First-principles data

gas-phase transition state leading from PtCl2(CO) and HI to the oxidative-addition product PtHCl2I(CO), on the singlet potential energy surface by ωB97X-D3(BJ) → imaginary frequency magnitude 449 cm^-1, length of the additional C-I bond between the two reactants 4.51 Å, MBO of the extra C–I bond between the two reactants 0.15, net charge of the first reactant fragment from Hirshfeld population analysis -0.01 e
amorphous InGaZnO_x (In/Ga/Zn molar ratio 2/1/2), O atom (neighbours Ga at 1.83 Å (which has 5 O), Zn at 1.88 Å (4 O), In at 2.12 Å (6 O); 2.44 Å from the defect) at interstitial H (charge 0; as H on metal; nearest metals Zn at 1.7 Å, Zn at 2.0 Å, In at 3.1 Å, Ga at 3.1 Å and Zn at 3.3 Å) by r2SCAN (remark: a learned potential made the glass; the structure isn't a minimum in HSE06; this form is never the stable one in HSE06) → s-projected atomic spin population (PAW sphere) 0.005 electrons, p contribution to the atom's net spin in its projector augmented-wave (PAW) sphere 0.147 electrons
LaAu2Si2 (space group I4/mmm), r2SCAN structure by PBEsol → G/A (ballistic) across (001) 0.441 ×10¹⁵ S/m², G/A (ballistic) across (100) 0.429 ×10¹⁵ S/m², G/A (ballistic) across (110) 0.423 ×10¹⁵ S/m², G/A (ballistic) across (101) 0.434 ×10¹⁵ S/m², G/A (ballistic) across (111) 0.428 ×10¹⁵ S/m²
initially adsorbate-free Ru(0001) slab with H added at an areal density of 5.3 nm⁻², recoil ejection of H from the surface, one trajectory with 3.034 eV imparted along the outward normal to the topmost atom, H, held to the surface by 3 H-Ru bonds, 0.76 nm² surface cell at 0 K by r2SCAN molecular dynamics → normal kinetic energy of the H atom at 2.3 fs 2.47 eV, normal kinetic energy of the H atom at 5.06 fs 1.41 eV, normal kinetic energy of the H atom at 9.04 fs 0.56 eV, normal kinetic energy of the H atom at 14.02 fs 0.28 eV
pair of neutral K and Ti atoms in vacuum, lowest electronic state found, interaction energy divided by the bare nuclear Coulomb repulsion by scalar-relativistic r2SCAN (remark: not checked against measurements; r2SCAN's free Ti atom has a configuration that isn't the lowest in CCSD(T)) → screening function at an interatomic distance of 1.4 Å 0.00424, screening function at an interatomic distance of 1.5 Å 0.00308, screening function at an interatomic distance of 1.6 Å 0.00222, screening function at an interatomic distance of 1.8 Å 0.00113, screening function at an interatomic distance of 2 Å 0.000580, screening function at an interatomic distance of 2.2 Å 0.000282
vacuum-separated HfO2 (001) slab containing 6 cation planes and constructed from the non-centrosymmetric orthorhombic structure (space group Pca2_1), polar axis: c, cell: 1x2 (52 Å²), positive face: F⁻ added, negative face: F replaces O, 1 of each per cell by r2SCAN+rVV10 (remark: not checked against measurements) → effective co-ordination number of cation layer 1, counting inwards from the face with positive bound polarisation charge 5.2, effective co-ordination number of cation layer 2, counting inwards from the face with positive bound polarisation charge 6.8, effective co-ordination number of cation layer 3, counting inwards from the face with positive bound polarisation charge 6.4, effective co-ordination number of cation layer 4, counting inwards from the face with positive bound polarisation charge 6.6, effective co-ordination number of cation layer 5, counting inwards from the face with positive bound polarisation charge 6.8, effective co-ordination number of cation layer 6, counting inwards from the face with positive bound polarisation charge 5.1
adsorbed SiF2 on Mo(321) by rev-vdW-DF2 (remark: this method missed its lab check on binding energies) → free energy of adsorption with harmonic vibrational contributions at 200 °C and 10 Pa -1.67 eV, free energy of adsorption with harmonic vibrational contributions at 300 °C and 10 Pa -1.42 eV, free energy of adsorption with harmonic vibrational contributions at 400 °C and 10 Pa -1.17 eV
amorphous In-Ga-Zn oxide (In:Ga:Zn = 1:2:1), O atom (bonded to 2 Ga and 1 Zn at 1.81 to 2.02 Å), defect-free, quenched sample 4 by LAK on r2SCAN geometries (remark: such values missed their lab check; a learned potential made the glass) → electric quadrupole coupling constant C_Q of the O-17 nucleus 5.24 MHz